DFT results

1. rhombohedral KTiS2 (R3m, no. 160): r²SCAN number of 3p electrons per potassium atom in filled states 6.0, normalized first moment of the occupied K 3p projected density of states about EF -15.39 eV, number of 3d electrons per titanium atom in filled states 2.6, normalized first moment of the occupied Ti 3d projected density of states about EF -2.93 eV, number of 3p electrons per sulfur atom in filled states 4.9, normalized first moment of the occupied S 3p projected density of states about EF -3.89 eV
2. cubic ordered Cd0.875Zn0.125Te (F-43m, no. 216): GW (G₀W₀@r2SCAN) quasiparticle weight at the valence band maximum 0.77, Z(CBM) 0.80, theoretical band gap with SOC 1.54 eV
3. orthorhombic Mo2Ni6Ir (Fmmm, no. 69): r²SCAN ħω_p (intraband, unscreened) 4.85 eV, minimum Drude plasma frequency over polarization directions 4.31 eV, ħω of the lowest plasmon 12.70 eV, plasmonic quality factor −ε1/ε2 at 633 nm 0.15, solar absorptance αs (opaque) 30 %, VLT (10 nm film) 12 %
4. rhombohedral CoRh2GeO6 (R3, no. 146): r2SCAN+U Co atomic magnetic moment μ(Co) 2.56 μ_B
5. PdTeSe3 (P-1): r2SCAN with spin–orbit coupling r2SCAN-calculated gap including spin-orbit effects 0.17 eV
6. monoclinic YPSe4 (P21/c, no. 14): r2SCAN+rVV10 CBM effective mass 0.87 m0
7. orthorhombic Sr3VBr8 (C222, no. 21): r2SCAN+U+rVV10 formation energy -2.03 eV/atom
8. monoclinic Na3Bi(BO3)(PO4) (P21/m, no. 11): r²SCAN nearest-neighbour bond length d(B–O) 1.33 Å, nearest-neighbour bond length d(P–O) 1.52 Å, nearest-neighbour bond length d(Bi–O) 2.19 Å, nearest-neighbour bond length d(Na–O) 2.29 Å
9. monoclinic Am2TaVO6 (P21/c, no. 14): r2SCAN+U magnitude of the spin contribution to the americium magnetic moment in the presence of SOC 5.61 μ_B, magnitude of the spin contribution to the vanadium magnetic moment in the presence of SOC 2.12 μ_B, total spin magnetic moment with spin-orbit coupling 9.69 μB per formula unit
10. Zr2NbC3 (Pnma): r²SCAN bulk modulus B0 257 GPa
11. monoclinic Rb4AcNp3O12 (C2/m, no. 12), 237Np nuclear gamma resonance (NGR) spectrum: r²SCAN mean isomer shift δ with respect to NpAl2 -50 mm/s
12. triclinic Li6Np2O7 (P-1, no. 2): HSE06 theoretical VBM–CBM gap 3.42 eV
13. rhombohedral ordered Hf0.25Zr0.75S2 (R-3m, no. 166): r2SCAN+rVV10 mean Bader atomic volume of hafnium 12.1 Å3, mean Bader atomic volume of zirconium 12.2 Å3, mean Bader atomic volume of sulfur 28.9 Å3
14. rhombohedral Sc3CrFe8 (R3m, no. 160): r²SCAN D(EF) 0.79 per eV per atom
15. Rb2ZnSnTe4 (I-42m): r2SCAN+rVV10 mean Bader atomic volume of rubidium 26.9 Å3, mean Bader atomic volume of zinc 17.0 Å3, mean Bader atomic volume of tin 24.5 Å3, mean Bader atomic volume of tellurium 45.4 Å3
16. orthorhombic RbBeCl3 (Cmc21, no. 36): r²SCAN r2SCAN band gap without spin-orbit coupling 6.27 eV
17. monoclinic AlHCl4 (C2/c, no. 15): r2SCAN+rVV10 formation energy -1.39 eV/atom
18. monoclinic ZnGaAl3 (P21/m, no. 11): r²SCAN Zn 3d PDOS at EF (states/eV/Zn atom) 0.015, Ga 4s PDOS at EF (states/eV/Ga atom) 0.11, Ga 4p PDOS at EF (states/eV/Ga atom) 0.31, Al 3p PDOS at EF (states/eV/Al atom) 0.27
19. scheelite-type potassium pertechnetate: r²SCAN number of 3p electrons per potassium atom in filled states 6.0, normalized first moment of the occupied K 3p projected density of states about the VBM -10.18 eV, number of 4d electrons per technetium atom in filled states 4.2, normalized first moment of the occupied Tc 4d projected density of states about the VBM -3.97 eV, number of 2p electrons per oxygen atom in filled states 4.7, normalized first moment of the occupied O 2p projected density of states about the VBM -1.59 eV
20. LaCoPN (P4/nmm): r²SCAN shear modulus μ 95.6 GPa, Young's modulus (Y) 240 GPa, Poisson's coefficient ν 0.26, mass per unit volume 6.96 g cm⁻³, B 163 GPa, universal elastic anisotropy (AU) 0.04
21. triclinic Ni(N2H5)2(SO4)2 (nickel hydrazinium sulfate) (P-1, no. 2): r2SCAN+U+rVV10 mean net atomic charge of Ni from Bader analysis 1.38 e, mean net atomic charge of N from Bader analysis -0.79 e, mean net atomic charge of H from Bader analysis 0.50 e, mean net atomic charge of S from Bader analysis 4.07 e, mean net atomic charge of O from Bader analysis -1.42 e
22. cubic Cu3ZnCo4O12 (Im-3, no. 204): r2SCAN+U Zn quadrupolar coupling magnitude 0.596 MHz, highest ν_NQR(Zn) 0.179 MHz, principal component of the electric field gradient at the cobalt site -1.05 ×10²¹ V/m², electric field gradient asymmetry η at the cobalt nucleus 0.49, Co quadrupolar coupling magnitude 10.7 MHz, highest ν_NQR(Co) 2.24 MHz
23. rhombohedral C16H13N3O3 (R3, no. 146): r2SCAN+rVV10 shifted to the HSE06 gap direct-transition absorption onset at α = 1 × 10⁴ cm⁻¹ 3.81 eV, theoretical onset energy in excess of the band gap Eg 0.01 eV, direct-transition absorption onset at α = 10 × 10⁴ cm⁻¹ 3.97 eV, direct absorption coefficient at 589 nm 0.00 per μm, theoretical maximum power conversion efficiency of a 0.5 μm thick solar cell from direct absorption 0.2 %
24. trigonal NaPuCl6 (P-31m, no. 162): r2SCAN+rVV10 E_above_hull 102 meV/atom, cohesive energy of the solid 3.39 eV/atom, mass per unit volume 3.33 g cm⁻³, E_form (SOC) -1.854 eV/atom